Calculated properties

Sc₂PbSnO₆ (P4/mmm) | LDA (remark: doubtful: it includes the strain energy of another functional's geometry) | enthalpy of formation -1.46 eV/atom
YPtGa (P-62m) | WC | enthalpy of formation -1.11 eV/atom
W₃ReS₈ (P-6m2) | r2SCAN+rVV10 (remark: doubtful: it includes the strain energy of another functional's geometry) | enthalpy of formation -0.81 eV/atom
Au2PdIn3Sn6 (Cm) | MACE-MPA-0 (machine-learned potential) | enthalpy of formation -0.10 eV/atom
YHfZr₂ (P3m1) | LDA (remark: doubtful: it includes the strain energy of another functional's geometry) | enthalpy of formation 0.10 eV/atom
TaWCN (R3m) | PBEsol | enthalpy of formation -0.43 eV/atom
PtZr (Pm-3m) | PET-OMat-S (machine-learned potential) | enthalpy of formation -0.94 eV/atom; vs measured: PtZr (Cmcm): formation enthalpy = -190 kJ/mol
Ge3S2Se (P2/m) | LDA | enthalpy of formation -0.29 eV/atom